Within DFT-PBEsol, Pt substituting for Ti in TiS (space group P63/mmc) (1 in 18) is found to have a N(E) within ~0.4 eV of EF of 0.606 states/eV per atom.
A Ti substitutional on vanadium (site 1 of 2) in orthorhombic Mo4V3Ta (space group Pmmm) (1 in 12) was studied in DFT-HSE06, where its N(E) within ~0.4 eV of EF equals 0.718 states/eV per atom.
trigonal Ru2CaBa3O9 (space group P-3m1) was studied in DFT-r2SCAN, where its N(E) within ~0.4 eV of EF equals 0.607 states/eV per atom.
A Li substitutional on Pd (13-fold site) in tetragonal Pd3Ge (space group I4/mcm) (1 in 24) was studied in DFT-r2SCAN, where its N(E) within ~0.4 eV of EF equals 0.285 states/eV per atom.
A neutral Ag-on-Al antisite in Ca5Ag2Al (space group Fmmm) (32-atom cell) was studied in DFT-r2SCAN, where its N(E) within ~0.4 eV of EF equals 0.629 states/eV per atom.
A Sn substitutional on Al in hexagonal Al3NiSr3Ge2 (space group P-62m) (5.56% Sn) was studied in DFT (LDA), where its N(E) within ~0.4 eV of EF equals 0.443 states/eV per atom.
tetragonal PdIr2Si2 (space group P4/mbm) was studied in r2SCAN+SOC, where its N(E) within ~0.4 eV of EF equals 0.328 states/eV per atom.
A Ga substitutional on Ge in trigonal Al4Y3Ge2 (space group P31m) (1 in 6) was studied in DFT-r2SCAN, where its N(E) within ~0.4 eV of EF equals 0.398 states/eV per atom.
A neutral Hf-on-Ti antisite in orthorhombic Al3Ti2Hf2 (space group Cmmm) (28-atom cell) was studied in mBEEF, where its N(E) within ~0.4 eV of EF equals 0.553 states/eV per atom.
Within DFT-HSE06, S substituting for O in LaNbPO (space group P4/nmm) (1 in 8) is found to have a N(E) within ~0.4 eV of EF of 0.266 states/eV per atom.
Within OFR2, Co2AuS4 (space group I41/amd) is found to have a N(E) within ~0.4 eV of EF of 0.465 states/eV per atom.
An Al substitutional on Ge (site 1 of 11) in monoclinic SnGe11 (space group Pm) (1 in 44) was studied in DFT-HSE06, where its N(E) within ~0.4 eV of EF equals 0.100 states/eV per atom.